{"compound": "orthorhombic NaIO2F2", "space_group": "No. 63", "system": "under biaxial strain of +2.4% in the (010) plane", "method": "LDA", "computed smallest direct gap [eV]": 4.231}
{"compound": "TaMoS2Se2", "space_group": "P-6m2", "method": "r²SCAN", "density of states within about 0.2 eV of the Fermi level [states/eV per atom]": 0.418}
{"compound": "hexagonal InB3N4", "space_group": "No. 187", "method": "vdW-DF-cx", "remark": "doubtful: the gap is so narrow that the bands may be inverted", "hole mass (harmonic mean over directions) [m_e]": 0.238}
{"compound": "SrCu2As2", "space_group": "I4/mmm", "system": "on the lattice of SrPd2As2", "method": "r²SCAN", "density of states within about 0.2 eV of the Fermi level [states/eV per atom]": 0.254}
{"compound": "defect chalcopyrite HgAl2Te4", "system": "at p = 4 GPa", "method": "PBE", "hole mass (harmonic mean over directions) [m_e]": 0.230}
{"compound": "monoclinic SnSiO4", "space_group": "No. 4", "method": "PBE", "computed smallest direct gap [eV]": 2.642}
{"compound": "Th2GaH4", "space_group": "I4/mcm", "method": "r2SCAN+SOC", "volume [Å³/atom]": 13.3}
{"compound": "tetragonal Ni9Pt2Co", "space_group": "No. 123", "method": "EAM (force field)", "remark": "without LO-TO splitting", "top optical phonon [cm-1]": 305}
{"compound": "orthorhombic Hf2VN3", "space_group": "No. 71", "system": "ferromagnetic (001) planes stacked antiferromagnetically", "method": "r²SCAN", "net moment [μB/atom]": 0.00}
{"compound": "InGaPSb", "space_group": "Pmm2", "system": "-1.6% biaxial strain in the (010) plane", "method": "PBEsol", "longest distance from Sb to its first shell of neighbours [Å]": 2.739, "strain normal to the (010) plane [%]": 1.090}
{"compound": "WSeTe", "system": "2D slab, strained +2% along both in-plane axes", "method": "WC", "hole mass (harmonic mean over directions) [m_e]": 0.495}
{"compound": "trigonal MoReS3Te", "space_group": "No. 156", "method": "PBE+D3(BJ)", "lattice constant a [Å]": 3.286, "lattice constant c [Å]": 12.21, "density [g/cm³]": 7.354, "mean distance to the nearest neighbour [Å]": 2.451, "shortest distance from Mo to its first shell of neighbours [Å]": 2.409, "longest distance from Mo to its first shell of neighbours [Å]": 2.709}